| compound | symmetry | system | method | remark | result |
|---|---|---|---|---|---|
| ScInAl | - | film with its surfaces parallel to the (11-20) planes, thickness ≈ 14 Å, Ga substituted for the outermost Al | HISS | - | calculated band gap 0.00 eV |
| hexagonal CeGa2 | P6/mmm | (11-20) facet, 8.4 Å thick | SevenNet-0 (machine-learned potential) | - | surface energy 0.98 J/m2 |
| tetragonal potassium borohydride | - | (001) facet, 6.5 Å thick | MACE-MPA-0 (machine-learned potential) | - | surface energy 0.20 J/m2 |
| hexagonal Be2Ru | P6_3/mmc | (10-10) facet, 3.7 Å thick | HSE03 | - | density of states within about 0.2 eV of the Fermi level 0.442 states/eV per atom |
| tetragonal TaRuCu2 | I4/mmm | (100) facet, 7.3 Å thick | N12 | - | work function 4.24 eV |
| tetragonal Mn2NiAl3 | P4/mmm | (110) facet, 7.8 Å thick | DFT-LDA | - | work function 4.54 eV |
| Pd13B2 | P-1 | C substituting for B, 1 in 4 | r2SCAN+SOC | - | density of states within about 0.4 eV of the Fermi level 0.862 states/eV per atom |
| tetragonal RuPt | P4/mmm | (110) facet, 7.6 Å thick | DFT (PBEsol) | - | calculated band gap 0.00 eV |
| tetragonal TlGa3S4 | I422 | - | DFT (r2SCAN) | doubtful: the cell and its end members may not have kept one structure | energy of mixing from TlS and GaS in the I4/mcm structure -147.2 meV/atom |
| Tl2Cu2HfS4 | C2/m | - | DFT (r2SCAN) | - | shortest distance between two atoms 2.291 Å |
| hexagonal Hf4SnC2Se | P-6m2 | (11-20) facet, 8.4 Å thick | DFT (r2SCAN) | - | surface energy 2.11 J/m2 |
| tetragonal ScPd4As2 | P4_2/mnm | substitutional Pb on the As site (Pb_As), 1 out of 8 | DFT (r2SCAN) | - | substitution energy 1.13 eV |
| 6R-tantalum disulfide | R3m | - | HISS | - | density of states within about 0.4 eV of the Fermi level 0.430 states/eV per atom |
| InGaF6 | R-3 | - | DFT (PBEsol) | - | calculated band gap 4.49 eV |
| monoclinic TaWS3Se | Pm | substitutional Cl on the S site (Cl_S) (site 6 of 6), 1 out of 12 | optB88-vdW | doubtful: the cells may differ in a second way, such as a distortion that only some of them made, so their differences needn't come from the stated change | density of states within about 0.4 eV of the Fermi level 0.365 states/eV per atom |
| monoclinic Sc6Te3SeS2 | C2/m | (010) facet, 11.6 Å thick | DFT (r2SCAN) | - | work function 3.09 eV |
| Ir3Si | - | film with its surfaces parallel to the (101) planes, slab thickness of about 11 Å | hybrid DFT (HSE06) | - | density of states within about 0.2 eV of the Fermi level 0.432 states/eV per atom |
| orthorhombic Mg2BiAsO6 | Cmcm | substitutional P on the O site (P_O) (3-fold site), P doping level: 8.33% | hybrid DFT (HSE06) | doubtful: a missing or small moment may come from starting with too little spin, or none | calculated widest gap near the Fermi level 2.061 eV; calculated gap between filled and empty levels 0.000 eV; net spin moment of the cell 0.000 μB; largest spin moment on one atom 0.000 μB |
| tetragonal Pt4PdAu | P4/mmm | (101) facet, 10.8 Å thick | DFT (r2SCAN) | - | surface energy 1.66 J/m2 |
| orthorhombic CaY2Se4 | Imma | - | MS1 | - | calculated smallest direct gap 1.572 eV |
| orthorhombic TiMo3Se8 | Pmm2 | neutral Se vacancy (V_Se) (site 3 of 4), 48-atom cell, chemical potentials of the pure elements | r2SCAN+rVV10 | - | defect formation energy 3.26 eV |
| orthorhombic Zr3AlN | Cmcm | substitutional Sc on the Zr site (Sc_Zr) (15-fold site), 1 out of 18 | hybrid DFT (HSE06) | - | substitution energy 0.16 eV |
| Hf8InGaAl2N4 | Imm2 | - | DFT (PBEsol) | - | density of states within about 0.4 eV of the Fermi level 0.329 states/eV per atom; energy of mixing from Hf4GaAlN2 and Hf4InAlN2 in the P-6m2 structure 6.559 meV/atom |
| tetragonal Y5Pd4In | P4/mmm | substitutional La on the Y site (La_Y) (14-fold site), 1 out of 20 | DFT (PBEsol) | - | density of states within about 0.4 eV of the Fermi level 0.683 states/eV per atom |